gaseous SnMe3(CH2Ph), name: (benzyl)trimethyltin / ωB97M-V//ωB97X-D3(BJ) (remark: the ion is at best metastable) / C 2p share of the extra electron's orbital in the relaxed anion 37 % / Sn 5p share of the extra electron's orbital in the relaxed anion 30 % / Sn 5s share of the extra electron's orbital in the relaxed anion 15 % / C 2s share of the extra electron's orbital in the relaxed anion 7 % / share of the extra electron's orbital in the relaxed anion that lies outside the free atoms' occupied shells 7 % / root-mean-square radius of the extra electron's orbital in the relaxed anion 2.9 Å
CF3C(O)O/Ir(111) adsorption system / r2SCAN+rVV10//rev-vdW-DF2 (remark: the same calculation in rev-vdW-DF2 missed its lab check) / formation energy (against H2O(g), CH4(g), HF(g) and H2(g)) 3.84 eV
LaPd2Ga3 (space group P6/mmm), structure optimized with r2SCAN / r2SCAN with spin–orbit coupling / ballistic conductance per area (across the (0001) plane) 0.426 ×10¹⁵ S/m² / ballistic conductance per area (across the (10-10) plane) 0.626 ×10¹⁵ S/m² / ballistic conductance per area (across the (11-20) plane) 0.645 ×10¹⁵ S/m² / ballistic conductance per area (across the (10-11) plane) 0.592 ×10¹⁵ S/m²
atomic F adlayer on Al/Rh-terminated RhAl(110), supercell area of 1.01 nm² / rev-vdW-DF2 (remark: not checked against measurements; the surface itself rearranges; at best metastable in rev-vdW-DF2; may be far too high, as forms that rebuild the surface were set aside) / mean formation energy per adsorbate (13.8 per nm², against F2(g)) -3.52 eV / mean formation energy per adsorbate (15.8 per nm², against F2(g)) -3.43 eV
shorted ferroelectric capacitor of (001)-oriented HfO2 (space group Pca2_1) with SrO-terminated SrVO3(001) electrodes, 8 cation planes thick, cubic perovskite SrVO3 strained to fit the film, abrupt single-domain model, polarization counted from cubic fluorite / LDA on r2SCAN+rVV10 geometries (remark: not checked against measurements; the electrode is strained by up to 7.2%; sensitive to spin) / out-of-plane electric field in the film (negative if it opposes the polarization) 2.9 MV/cm
1-dimethylamino-2-methyl-2-propanol adsorbed on hydroxylated α-Al2O3(0001), with 15.3 bridging OH per nm², 0.73 intact molecules per nm² / ωB97M-V//r2SCAN+rVV10 (remark: not checked against measurements) / adsorption energy (negative if bound) -1.13 eV
pristine (010) facet of β-phase Ga2O3, Cl atom (in Cl3Hf; bonded to Hf) of the adsorbed product of the step HfCl4 → HfCl3* + Cl*, adsorption density 0.73 nm⁻² / r2SCAN on r2SCAN+rVV10 geometries (remark: the surface is metastable, as it has a lower form; the product may have lower forms) / Bader charge of Cl (ground state) -0.59 e / Bader charge of Cl (with the core hole, counting its charge) 0.13 e / adsorbate's gain of Bader electrons with the core hole (which overstates the charge transfer) 0.26
H-terminated Si(111) (one H per top-layer Si atom), Cl atom (in Cl2HMoO2; bonded to Mo; one of 2 alike) of reacted MoO2Cl2 (split into Cl2MoO (on H and Si) and O (on Si)), adsorption density 0.87 nm⁻² / HSE06 ΔSCF on r2SCAN+rVV10 geometries (remark: its lab check passed, but had no case like this; other products may be lower) / core-level Cl 2p3/2 binding energy (from the vacuum level of the adsorbate-free surface, calibrated to one measured line) 202.08 eV
amorphous In-Zn oxide (In:Zn = 1:5), O atom (bonded to 4 Zn; to 1 In and 4 Zn without the defect; 2.95 Å from the defect) at interstitial H (charge -1; as a hydroxyl; nearest metals Zn at 2.3 Å, Zn at 2.4 Å, Zn at 2.4 Å, Zn at 2.5 Å and In at 2.8 Å) / r²SCAN (remark: not checked against measurements; a learned potential made the glass; it may ionize in a larger cell; metals trap two of the electrons, and in HSE06 such forms are almost never as stable as charge +1; without the cell's charged background, about 0.2 eV higher per unit of positive charge; with the core hole its sign may differ) / initial-state O 1s binding-energy shift (relative to its element's mean in the defect-free film) -0.05 eV / initial-state O 1s binding-energy shift (relative to the same atom without the defect) -0.51 eV
In2O3 with an amorphous structure, O atom (bonded to 3 In; 2.67 Å from the defect) at interstitial H (charge +1; as a hydroxyl; nearest metals In at 2.6 Å, In at 2.6 Å, In at 2.7 Å, In at 3.1 Å and In at 3.3 Å) / HSE06 on r2SCAN geometries (remark: such values missed their lab check; a learned potential made the glass) / quadrupole coupling C_Q of ¹⁷O 4.87 MHz
the gas-phase dissociative ionization e⁻ + SiH3(OPh) → SiH2(OPh)⁺ + H + 2 e⁻ / r2SCAN-D4//ωB97X-D3(BJ) (remark: not checked against measurements) / thermochemical threshold energy at 0 K 10.88 eV
NH2/NH-terminated β-Si3N4(0001) (6.0 NH2 nm⁻², 6.0 NH nm⁻²), band of the scissor of CH2 bonded to C and Si (one mode per cell) at the reacting site after the step N-H* + Si(nPr)Cl3 → N-Si(nPr)Cl2* + HCl, 1.5 nm² surface cell / r2SCAN+rVV10 (remark: not checked against measurements; the product may have lower forms) / infrared intensity (per cell, field normal to the surface) 1.0 km/mol
isolated neutral Mg–Zr diatomic system, lowest electronic state found, head-on collision, vs. center-of-mass energy / scalar-relativistic ωB97M-V (remark: not checked against measurements) / distance of closest approach (at 1000 eV) 0.4979 Å / distance of closest approach (at 3000 eV) 0.3253 Å
dizirconium silicide (space group I4/mcm), zirconium–silicon divacancy / RPBE + transition-state theory with r2SCAN vibrations (remark: the same calculation in r2SCAN missed its lab check on diffusion in compounds; its lowest form is 2 × Si vacancy plus Si on Zr's site) / log10 of the defect's own diffusion coefficient in cm²/s at 300 °C (along c) -9.9
O vacancy near the interface of the (001) face of monoclinic HfO2 on amorphous SiO2, distance from interface 1 into m-HfO2: 5.9 Å, site bonded to 3 hafnium atoms / TASK (remark: one site in one model; shallow levels aren't counted) / stable charge with the Fermi level at the VBM of monoclinic HfO2 2 e / stable charge with the Fermi level at the CBM of monoclinic HfO2 -2 e
the gas-phase dissociative ionization e⁻ + MoCl3(NMe2) → MoCl2(NMe2) + Cl⁺ + 2 e⁻ / PBE0-D3(BJ)//ωB97X-D3(BJ) (remark: not checked against measurements) / thermochemical threshold energy at 0 K 16.40 eV
Ba_Mo in free-standing monolayer 2H-MoS2 / rev-vdW-DF2 (remark: the same atoms are lower as another defect; a lower bound, as the guest's own compounds aren't counted; not checked against measurements) / formation energy when neutral (Mo-rich, with Ba from bcc Ba) 5.34 eV / formation energy when neutral (S-rich, with Ba from bcc Ba) 2.66 eV
single Cu adatom on Ta(110) with Ga in a quarter of its top layer / r2SCAN+rVV10 (remark: this method missed its lab check on metal adatoms; the added element's arrangement is assumed) / adsorption energy from the free atom (negative if bound) -3.905 eV
amorphous In-Ga-Zn oxide (In:Ga:Zn = 2:1:2), In atom (bonded to 6 O; 3.63 Å from the defect) at interstitial H (charge -1; as H on metal; nearest metals Zn at 1.6 Å, Ga at 1.8 Å, In at 3.0 Å, Zn at 3.5 Å and In at 3.5 Å) / r²SCAN (remark: such values missed their lab check, which had only other elements; a learned potential made the glass; usually not the lowest form at this charge; includes a lasting rearrangement of the glass; the sign means little, as η is near 1) / quadrupole coupling C_Q of ¹¹⁵In 153 MHz / field-gradient asymmetry η 0.94
gas-phase reaction InMe2(OiPr) + H2O → InMe(OH)(OiPr) + CH4 / transition-state theory on ωB97M-V//PBE0-D3(BJ) (remark: not checked against measurements; the barrier from the reactants' complex may be much higher) / log10 of the rate per molecule in s⁻¹ under 100 Pa of the co-reactant (200 °C) -4.6 / log10 of the rate per molecule in s⁻¹ under 100 Pa of the co-reactant (300 °C) -3.4 / log10 of the rate per molecule in s⁻¹ under 100 Pa of the co-reactant (400 °C) -2.6
gas-phase reaction P(SiH3)Cl2 → PCl2 + SiH3 / ωB97M-V//PBE0-D3(BJ) / bond dissociation enthalpy at 298 K 257.8 kJ/mol / Gibbs energy of reaction at 298 K and 1 bar 211 kJ/mol / Gibbs energy of reaction at 500 K and 1 bar 178 kJ/mol / Gibbs energy of reaction at 700 K and 1 bar 147 kJ/mol
free sheet of graphene, one impact of a neutral 35 eV Ar atom, 0° off-normal, 0 K slab, initial line of flight 1.10 and 1.11 Å from two C atoms of the top layer, depth z positive into the slab from the outermost host atom / r2SCAN molecular dynamics (remark: one trajectory, not a mean) / kinetic energy of the slab (at 1 fs) 0.00 eV / kinetic energy of the slab (at 6 fs) 0.00 eV / kinetic energy of the slab (at 11.1 fs) 0.08 eV / kinetic energy of the slab (at 16.7 fs) 1.76 eV / kinetic energy of the slab (at 19.5 fs) 4.24 eV / kinetic energy of the slab (at 27.1 fs) 12.82 eV
formation of neutral [VO(C2H3O2)(OH)2(H2O)] plus H2O and H⁺ from the [VO2(C2H4O2)(H2O)3]⁺ cation in water, ligand, in any protonation state: acetate / PBE0-D3(BJ)/SMD//B3LYP-D4 with no outer waters and a literature proton hydration energy (remark: the same calculation in ωB97M-V/SMD missed its lab check; the method's mean absolute error on like measurements is 4.1 log units) / pKa at 25 °C -5.2
an isolated pair of neutral Ta and Re atoms, lowest electronic state found, relative to the separate atoms / scalar-relativistic ωB97M-V (remark: not checked against measurements) / interaction energy (0.45 Å apart) 7239.7 eV / interaction energy (0.5 Å apart) 5085.7 eV / interaction energy (0.6 Å apart) 2571.3 eV / interaction energy (0.7 Å apart) 1382.7 eV / interaction energy (0.8 Å apart) 778.4 eV / interaction energy (0.9 Å apart) 449.2 eV
In substituting for Al near the a-Al2O3/a-InGaZnO4 interface, at a depth of 5.1 Å in amorphous Al2O3 from interface 1, 5-fold coordinated by O / TASK (remark: one site in one model; shallow levels aren't counted) / stable charge across the gap of amorphous InGaZnO4 0.00 e
asymmetric 43.1° grain boundary (3 -15 5)/(13 -9 3) (Σ37) in fcc Rh / r²SCAN / radius of the largest interstitial hole, to the nearest nucleus 2.22 Å
clean (10-10) surface of wurtzite ZnO, N atom (in C6H18HfN3; bonded to 2 C and Hf, and to Zn of the surface; one of 2 alike) of the adsorbed product of the step Hf(NMe2)4 → Hf(NMe2)3* + NMe2*, adsorption density 0.75 nm⁻² / r2SCAN ΔSCF on r2SCAN+rVV10 geometries (remark: its lab check passed, but had no case like this; the product may have lower forms) / core-level N 1s binding energy (from the vacuum level of the adsorbate-free surface, calibrated to one measured line) 403.54 eV
substitutional S on Si sites at the (131) twin boundary of C54-TiSi2, one solute per 0.73 nm² of boundary, lattice parameters ordered a < b < c / r²SCAN (remark: not checked against measurements) / Rice-Wang change in the work of separation per solute atom (negative if embrittling) (solute left where the cleavage finds it) -1.10 eV / change in the work of separation per area (solute left where the cleavage finds it) -0.24 J/m² / free-surface segregation energy from a substitutional site in bulk TiSi2 (negative if bound) (solute left where the cleavage finds it) -1.36 eV
(0001) face of 4H-SiC with each surface silicon capped by a single hydrogen atom, band of the symmetric C-H stretch of CH3 bonded to Si (3 modes per cell) at the reacting site after the step Si-H* + SiMe3(NMe2) → Si-SiMe3* + HNMe2, 1.0 nm² surface cell / rev-vdW-DF2 (remark: the product may have lower forms) / mean length of the stretching bonds 1.104 Å
bare Pt(111), one impact of a neutral 4 eV Xe atom, incident at 45° from the normal, on a line that passes 1.69 Å from Pt at the top and 0.41 Å from Pt at the top, slab at 0 K / r2SCAN molecular dynamics (remark: one trajectory, not a mean) / greatest depth of the Xe (below the host's highest atom, negative above it) -2.15 Å / closest approach of the projectile to any Pt atom 2.29 Å / greatest recoil energy of any of the slab's Pt atoms 0.58 eV
amorphous indium zinc oxide with an atomic In:Zn ratio of 5:1, In atom (bonded to 5 O and 1 H; to 6 O without the defect; 1.87 Å from the defect) at an O vacancy holding two H (charge 0; as two H on metals; the missing O was bonded to 4 In and 1 Zn; nearest metals Zn at 1.7 Å, In at 2.4 Å, In at 2.6 Å, In at 2.7 Å and In at 2.7 Å) / LAK on r2SCAN geometries (remark: such values missed their lab check, which had only other elements; a learned potential made the glass) / quadrupole coupling C_Q of ¹¹⁵In 261 MHz
monoclinic hafnium oxide (space group P2_1/c), Mo_{i} / G₀W₀@r2SCAN + r2SCAN relaxation energies (remark: a lower state may be missing; less sure for a partly filled d or f shell; the host's gap may be too narrow; not converged with the cell's size; not checked against measurements) / transition level above valence band (+1/0) 4.42 eV